DFT results

Q: What does HSE06 ΔSCF give for an O atom (bonded to 2 Al at 1.81 to 1.88 Å and 1 Zr at 2.22 Å; 4.4 Å from the defect's centre; 1.5 Å into the amorphous Al2O3 from the interface) at an O vacancy (charge +2; 0.6 Å into the amorphous ZrO2 from the interface) in a stack of amorphous ZrO2 on amorphous Al2O3 (remark: atoms' shifts narrowly missed their lab check; one small model of the interface; includes a wider rearrangement of the stack)?
A: The defect-induced shift in the O 1s binding energy of the same atom is 0.72 eV.

Task: estimate the PBEsol at r²SCAN's lattice result for a nearest-neighbor C_O–Al_In pair in bixbyite In2O3 (charge state +4, C1 symmetry) (remark: further local modes may be missing).
Answer: ⟨d(C–O)⟩ over 2 O neighbors of the defect C 1.283 Å and ⟨d(Al–O)⟩ over 3 O neighbors of the defect Al 1.779 Å

Q: What does PBEsol on HSE06 geometries give for Cu on Ti's site in rutile TiO2 (space group P42/mnm) (charge -1, spin 1, about D2h symmetry, nucleus: Ti with 6 O at 1.92 to 2.00 Å, 3.54 Å from the atom with the most spin, mean of 4 alike)?
A: The Voronoi spin population of the atom is 0.012 electrons.

Q: What does rev-vdW-DF2 give for substitutional W on one S site with an adjacent S vacancy on the opposite side of free-standing monolayer 2H-WS2 (remark: its spin or shape changed in this method; such values missed their lab check)?
A: The (+1/+2) thermodynamic transition level above the valence band edge is -0.64 eV, the (+1/+2) thermodynamic transition level below the conduction band edge is 2.50 eV and the CTL (+2/+1) w.r.t. vacuum is -6.57 eV.

Task: estimate the r²SCAN-D4/SMD//B3LYP-D4 with 12 explicit outer waters result for the aqueous equilibrium [Pb(H2O)6]²⁺ + C2H4NO2⁻ ⇌ [Pb(C2H4NO2)(H2O)3]⁺ + 3 H2O (ligand, in any protonation state: glycinate) (remark: the same calculation in ωB97M-V/SMD missed its lab check; the method's mean absolute error on like measurements is 1.9 log units).
Answer: decadic logarithm of the complexation constant at 25 °C 4.9

Task: estimate the rev-vdW-DF2 result for CHCOH on Ni(111) (remark: this method missed its lab check).
Answer: adsorption energy E_ads (negative = bound) -3.28 eV and formation energy referenced to gas-phase CH4, H2O and H2 2.22 eV

Task: estimate the r²SCAN+rVV10 result for a C atom (bonded to H, 2 C and Ir; C-C 1.44 to 1.53 Å, C-Ir 2.11 Å; one of 4 alike) of gaseous (1,5-cyclooctadiene)(ethylcyclopentadienyl)iridium (Ir(EtCp)(cod)) (one molecule in free space).
Answer: carbon–hydrogen bond length 1.09 Å

Q: What does ωB97M-V//r²SCAN+rVV10 give for bis(diethylamino)silane adsorbed on a full inhibitor layer of (dimethylamino)trimethylsilane (bound by SiMe3(NMe2) + H* → SiC3H9* + C2H7N; 2.8 per nm²), less one molecule per cell, on amorphous SiO2 surface bearing 4.1 OH groups per nm² (1.45 nm² supercell) (remark: not checked against measurements; one patch of a glass that a learned potential made; the slab has a lower form)?
A: The energy of molecular adsorption, with negative values meaning bound is -0.82 eV.

Task: estimate the r²SCAN+rVV10 result for SiH4 adsorbate on an AlN(10-10) slab whose top Al each carry one F and whose top N each carry one H (molecular adsorption, coverage 1.08 nm⁻²).
Answer: energy cost of deforming the surface to its adsorbed geometry 0.00 eV, distortion energy of the adsorbate, E_dist,ads 0.00 eV, adsorbate-surface interaction energy E_int at the adsorbed geometry -0.30 eV, nonlocal correlation contribution to the adsorption energy (dispersion) -0.15 eV, ZPE change on adsorption 0.04 eV and highest adsorbate harmonic frequency 2264 cm⁻¹

Task: estimate the rev-vdW-DF2 result for MoOCl4(ads) → MoOCl3(ads) + Cl(ads) on Mo(110) at a B precoverage of 23.2 nm⁻² (surface cell area 1.12 nm²) (remark: this method missed its lab check on clean surfaces' barriers).
Answer: reverse barrier height, Eb,rev, from products at infinite separation on the surface 2.27 eV and transition-state energy relative to the gas-phase reactant -1.80 eV

Task: estimate the HSE06 result for an O vacancy (charge +1; the missing O was bonded to 3 Ga and 1 Zn; nearest metals Ga at 1.7 Å, Ga at 2.1 Å, Ga at 2.1 Å, Zn at 2.7 Å and Ga at 3.5 Å) in amorphous Ga-Zn-O with Ga:Zn = 5:1 (remark: not checked against measurements; a learned potential made the glass).
Answer: ΔE vs. the mean of the q+1 and q−1 charge states (state q never stable if ΔE > 0) 1.11 eV

Q: What does ωB97X-D3(BJ) give for gaseous InH3(py) (name: trihydrido(pyridine)indium)?
A: The zero-point energy EZP is 2.986 eV.

Q: What does r2SCAN give for P_Si in fluorite-type CoSi2 (space group Fm-3m) (remark: not checked against measurements)?
A: The principal value of the isotropic elastic dipole tensor, P (positive = expansive) is -1.3 eV.

Q: What does rev-vdW-DF2//r²SCAN+rVV10 give for the reaction Al* + 3 F* + 2 H(Me2amd)(g) → AlF(Me2amd)2(g) + 2 HF(g) (Me2amd = N,N'-dimethylacetamidinate) at the added Al atom (originally bonded to 5 F) on α-AlF3(01-12) with an added AlF3 monomer (1.92 nm² surface cell) (remark: r2SCAN+rVV10 missed its lab check on which materials etch)?
A: The overall reaction energy per atom removed is 3.10 eV.

Q: What does HSE06 give for monoclinic (P21/c) ZrO2 with La on 12.5% of the cation sites and compensating vacancies on 3.12% of the O sites, with the dopants filling adjacent cation planes in turn, normal to the polar phase's b axis (stress-free, Zr28La4O62 cell)?
A: The εr^S (static, mean) is 21.7, the lowest principal static dielectric constant at constant strain is 19.0, the intermediate principal static κ at fixed strain is 22.3 and the largest eigenvalue of the static dielectric tensor at fixed strain is 23.6.

Q: What does ωB97M-V/SMD//B3LYP-D4 give for the aqueous cleavage of the Ga-P bond of Ga(OH)2(H2O)-PH2 (a cluster model of GaP) by HF (1 further explicit water, etchant at 1 mol/L, a path on which the metal first binds the new group) (remark: this method missed its lab check; in ωB97M-V/SMD it lies below a neighboring minimum, so is no barrier from that side; includes the metal's uptake of water; the metal may hold too few waters)?
A: The G(TS3, Ga-P breaking) − ΣG(isolated reactants) at 25 °C is -13.5 kJ/mol.

Q: What does HSE06 on r²SCAN+rVV10 geometries give for Si-doped tetragonal ZrO2 (P42/nmc) with 6.25% of the cation sites substituted (in-plane cell vectors of the polar phase's (111) plane scaled by 0% biaxial strain, own orientation of lowest energy, one special quasi-random Zr30Si2O64 cell) (remark: not checked against measurements)?
A: The HOMO energy relative to the polar Pca2_1 film, anion-aligned is -0.15 eV and the E_CBM − E_CBM(polar Pca21 film), aligned at the anions is 0.20 eV.

Q: What does PBE0-D3(BJ) give for the gas-phase reaction TaBr4 → TaBr3 + Br (remark: not checked against measurements; a ground state's spin is unsure)?
A: The ΔrH(298 K) is 368.9 kJ/mol and the entropy change on reaction at a temperature of 298 K and a pressure of 1 bar is 148 J/(mol K).

Task: estimate the r²SCAN+rVV10//rev-vdW-DF2 result for WF5(a) → WF4(a) + F(a) on the Si-terminated (112) face of the tetragonal polymorph of WSi2 (remark: the same calculation in rev-vdW-DF2 missed its lab check; further bonds break past the saddle).
Answer: ETS − EIS, with the adsorbed reactant as initial state 0.11 eV

Task: estimate the r²SCAN+rVV10 result for orthorhombic Pca2₁ Hf0.5Zr0.5O2 ((111) film, -1% biaxial strain, Hf16Zr16O64 SQS cell, homogeneous polarization switching via the tetragonal phase) (remark: this method missed its lab check; real films switch at far lower fields).
Answer: intrinsic coercive field from max. dE/dP along the path, forward switching 14.1 MV/cm and intrinsic coercive field from the maximum slope of the switching path, backward 14.7 MV/cm

Task: estimate the DD-PBE0 on HSE06 geometries result for Cu_Ga in beta-Ga2O3 (space group C2/m) (charge -1, spin 1/2, on the Ga site with 6 O at a mean 2.00 Å, about C1 symmetry, nucleus: O with 3 Ga at 1.83 to 2.01 Å and 1 Cu at 2.25 Å, 2.25 Å from the atom with the most spin).
Answer: Fermi contact hyperfine coupling a_iso of ¹⁷O -5.14 MHz, ¹⁷O dipolar hyperfine coupling T (A∥ = a_iso + 2T) -2.71 MHz, oxygen-17 quadrupole coupling constant (QCC) 3.67 MHz and Voronoi spin population of the atom 0.010 electrons

Q: What does rev-vdW-DF2 on r²SCAN+rVV10 geometries give for the reaction Si-O + HF → Si-F + H-O of one molecule with one Si-O bond in carbon-doped oxide (SiCOH) with two CH3 for every three Si (amorphous Si27C18O45H54 model) (one site selected for low final-state energy, d(Si–O) = 1.64 Å, ∠Si–O–Si = 134°, attacked Si with 3 O and 1 C neighbors, leaving O with 2 Si) (remark: not checked against measurements; the glass is a bond-switching model)?
A: The insertion energy of the intact molecule from the gas phase to a site beside the bond in the empty glass is -0.32 eV.

Task: estimate the r²SCAN molecular dynamics result for a recoiling C atom in SiC (space group F-43m) (bonded to 4 Si, 184-atom cell at 0 K, kicked about 3° off [111], 68° from pointing at a bonded neighbour, on a line that passes 1.6 Å from the Si atom 3.2 Å ahead, one trajectory after a recoil of 20.6 eV).
Answer: E_pot(t = 24.14 fs) − E_pot(perfect crystal) 15.85 eV, E_pot(t = 36.26 fs) − E_pot(perfect crystal) 15.95 eV, E_pot(t = 53.8 fs) − E_pot(perfect crystal) 17.49 eV, E_pot(t = 81.77 fs) − E_pot(perfect crystal) 16.47 eV, E_pot(t = 120.54 fs) − E_pot(perfect crystal) 15.33 eV and E_pot(t = 182 fs) − E_pot(perfect crystal) 12.82 eV

Task: estimate the DD-RSH-CAM result for C_i in c-BN (remark: a lower state may be missing; this method missed its lab check on levels).
Answer: emission FWHM at 300 K for electron capture in charge state +1 0.72 eV